{"compound": "(11-20) Ni2Cu5 surface", "space_group": "R-3m", "system": "film 3.8 angstroms in thickness", "method": "PBE", "specific surface energy [J m-2]": 1.8}
{"compound": "(100) TiTaGe2Si2 surface", "space_group": "C2", "system": "film 10.6 angstroms in thickness", "method": "PBE", "remark": "doubtful: it includes the strain energy of another functional's geometry", "specific surface energy [J m-2]": 1.7}
{"compound": "Pd", "space_group": "Fm-3m", "system": "(111) surface, 11.4 Å film", "experimental value": "Pd (fcc, Fm-3m): mean surface energy = 2.1 J/m²", "method": "PW91", "remark": "doubtful: it includes the strain energy of another functional's geometry", "specific surface energy [J m-2]": 1.3}
{"compound": "(001) scheelite-type CaZnF4 surface", "system": "film 8.4 angstroms in thickness", "method": "PBE", "specific surface energy [J m-2]": 0.4}
{"compound": "(110) B2 KCl surface", "space_group": "Pm-3m", "system": "film 13.2 angstroms in thickness", "experimental value": "KCl (Fm-3m): mean surface energy = 0.11 J/m² (298 K)", "method": "LDA", "remark": "doubtful: it includes the strain energy of another functional's geometry", "specific surface energy [J m-2]": 0.3}
{"compound": "(100) ZrCuSiAs surface", "space_group": "P4/nmm", "system": "film 7.3 angstroms in thickness", "method": "RPBE", "remark": "doubtful: it includes the strain energy of another functional's geometry", "specific surface energy [J m-2]": 1.4}
{"compound": "(001) CrB-type SrSi surface", "system": "film 4.1 angstroms in thickness", "method": "PET-OMAD-S (machine-learned potential)", "specific surface energy [J m-2]": 0.7}
{"compound": "(10-10) Li3Al2GaO6 surface", "space_group": "P31m", "system": "film 4.6 angstroms in thickness", "method": "MACE-MPA-0 (machine-learned potential)", "specific surface energy [J m-2]": 1.1}